{"compound": "WS₂ (tungsten sulfide)", "system": "S primary knock-on atom (PKA), 2H polytype, bonded to 3 W, 150-atom cell at 0 K, at r2SCAN+rVV10's lattice, kicked about 3° off the line of one of its bonds, away from that neighbour, 98° from pointing at a bonded neighbour, 133° from the c axis, on a line that passes 0.3 Å from the S atom 4.8 Å ahead, one trajectory after a recoil of 9.95 eV", "method": "r2SCAN molecular dynamics", "distance of the struck atom from its site (at 4.23 fs) [Å]": 0.32, "distance of the struck atom from its site (at 5.73 fs) [Å]": 0.44, "distance of the struck atom from its site (at 8.83 fs) [Å]": 0.66, "distance of the struck atom from its site (at 12.12 fs) [Å]": 0.88, "distance of the struck atom from its site (at 17.55 fs) [Å]": 1.21, "distance of the struck atom from its site (at 26.18 fs) [Å]": 1.65}
{"compound": "hexagonal SiC", "space_group": "#186", "system": "Si primary knock-on atom (PKA), one simulation of a 67.5 eV primary knock-on atom with 4 bonds to C on one of the crystallographically distinct 4H sites, supercell of 192 atoms at 0 K, launched in the [0.71 0.07 -0.78 1] direction, 22° from head-on to a bonded atom, along a line missing the carbon atom 1.8 Å ahead by 0.7 Å", "method": "r2SCAN molecular dynamics", "distance of the struck atom from its site (at 3.67 fs) [Å]": 0.77, "distance of the struck atom from its site (at 5.32 fs) [Å]": 1.06, "distance of the struck atom from its site (at 7.17 fs) [Å]": 1.33, "distance of the struck atom from its site (at 11.22 fs) [Å]": 1.84, "distance of the struck atom from its site (at 16.64 fs) [Å]": 2.44, "distance of the struck atom from its site (at 24.56 fs) [Å]": 3.11}